| Compound | Space group | System | Method | Result | lab value |
|---|---|---|---|---|---|
| TaFe2Al | No. 123 | - | WC | lowest ω_opt(Γ) (< 0 if imaginary) 152.9 1/cm | - |
| HfSi5CGe5 | P3m1 | - | PET-OMat-S (machine-learned potential) | lowest ω_opt(Γ) (< 0 if imaginary) -25.87 1/cm | - |
| LaPdAl5 | No. 123 | - | DFT (PBEsol) | lowest ω_opt(Γ) (< 0 if imaginary) 120.2 1/cm | - |
| C4H5N3Te | No. 2 | - | HSE06+D3(BJ) | lowest ω_opt(Γ) (< 0 if imaginary) 29.47 1/cm | - |
| Cs2SrZn2S4 | No. 12 | - | DFT (PBEsol) | lowest ω_opt(Γ) (< 0 if imaginary) 45.70 1/cm; average ε∞ 4.656; long-wavelength refractive index n∞ averaged over polarisation directions 2.158 | - |
| Mo2CrMn | Fm-3m | - | SevenNet-l3i5 (machine-learned potential) | lowest ω_opt(Γ) (< 0 if imaginary) -122.9 1/cm | - |
| C10H6N2O4 | P-1 | at 4.5 GPa | r²SCAN+D3(BJ) | lowest ω_opt(Γ) (< 0 if imaginary) 71.02 1/cm | - |
| CsFeF6 | No. 148 | - | PET-OMat-S (machine-learned potential) | lowest ω_opt(Γ) (< 0 if imaginary) 48.67 1/cm | - |
| ScZr2In3 | No. 65 | - | MACE-MPA-0 (machine-learned potential) | lowest ω_opt(Γ) (< 0 if imaginary) 90.77 1/cm | - |
| Pb2Cd3Se3Te2 | No. 160 | - | SevenNet-0 (machine-learned potential) | lowest ω_opt(Γ) (< 0 if imaginary) 12.32 1/cm | - |
| CmPt2 | No. 227 | at 3 GPa | DFT (PBEsol) | lowest ω_opt(Γ) (< 0 if imaginary) 47.04 1/cm | - |
| Ti4AuAsC2 | No. 187 | - | MACE-MPA-0 (machine-learned potential) | lowest ω_opt(Γ) (< 0 if imaginary) 63.55 1/cm | - |
| ZnSnGeO5 | No. 15 | - | SevenNet-l3i5 (machine-learned potential) | lowest ω_opt(Γ) (< 0 if imaginary) -32.52 1/cm | - |
| Sr2AuGa | Amm2 | - | DFT (PBEsol) | lowest ω_opt(Γ) (< 0 if imaginary) 68.97 1/cm | - |
| palladium sulfide (PdS) | No. 194 | +2% biaxial strain in the (0001) plane | DFT (LDA) | lowest ω_opt(Γ) (< 0 if imaginary) 79.92 1/cm | - |
| tetragonal barium titanate | No. 99 | - | DFT (r2SCAN) | lowest ω_opt(Γ) (< 0 if imaginary) -126.3 1/cm; average ε∞ 5.455; long-wavelength refractive index n∞ averaged over polarisation directions 2.336; birefringence (ne − no) -0.153 | electronic permittivity = 5.8 (from n squared), refractive index = 2.4 (average), size of the birefringence = 0.097 (single crystal, at 450 nm) |
| Hf5Au3 | No. 123 | - | DFT (PBEsol) | lowest ω_opt(Γ) (< 0 if imaginary) 43.60 1/cm | - |
| NiAu3InBi | P3m1 | - | PET-OMat-S (machine-learned potential) | lowest ω_opt(Γ) (< 0 if imaginary) 38.64 1/cm | - |
| PbCrF6 | No. 148 | - | PET-OMat-S (machine-learned potential) | lowest ω_opt(Γ) (< 0 if imaginary) 71.80 1/cm | - |
| Hf3Al | No. 223 | - | DFT (PBEsol) | lowest ω_opt(Γ) (< 0 if imaginary) 81.71 1/cm | - |
| CdYCu4 | No. 216 | - | DFT (PBEsol) | lowest ω_opt(Γ) (< 0 if imaginary) 113.7 1/cm | - |
| Li2CdIn | No. 216 | - | DFT (LDA) | lowest ω_opt(Γ) (< 0 if imaginary) 131.1 1/cm | - |
| Zr4HfVN6 | No. 12 | - | DFT (PBEsol) | lowest ω_opt(Γ) (< 0 if imaginary) 115.0 1/cm | - |
| Ba2GaNbO6 | P4/mmm | -2.4% uniaxial strain along [100] | DFT (r2SCAN) | lowest ω_opt(Γ) (< 0 if imaginary) -161.8 1/cm | - |
| Li7Au2 | P-31m | - | SevenNet-l3i5 (machine-learned potential) | lowest ω_opt(Γ) (< 0 if imaginary) 47.93 1/cm | - |
| magnesium chloride (MgCl2) | - | two-dimensional crystal | HSE12s | lowest ω_opt(Γ) (< 0 if imaginary) 157.4 1/cm | - |
| Ca2Pt2Li | No. 71 | - | DFT (PBEsol) | lowest ω_opt(Γ) (< 0 if imaginary) 88.67 1/cm | - |
| Ag4Cu5 | I4/mmm | - | MACE-MPA-0 (machine-learned potential) | lowest ω_opt(Γ) (< 0 if imaginary) 49.42 1/cm | - |
| HgCu5 | P4/mmm | - | DFT (PBEsol) | lowest ω_opt(Γ) (< 0 if imaginary) 73.66 1/cm | - |
| GeSi5N8 | F-43m | - | DFT (PBEsol) | lowest ω_opt(Γ) (< 0 if imaginary) 283.0 1/cm; average ε∞ 5.492; long-wavelength refractive index n∞ averaged over polarisation directions 2.343; birefringence (ne − no) 0.000 | - |
| PdAu2CuIn2 | No. 156 | - | PET-OMat-S (machine-learned potential) | lowest ω_opt(Γ) (< 0 if imaginary) 30.79 1/cm | - |
| Hf2Si3Ge | No. 38 | - | PET-OMAD-S (machine-learned potential) | lowest ω_opt(Γ) (< 0 if imaginary) 102.3 1/cm | - |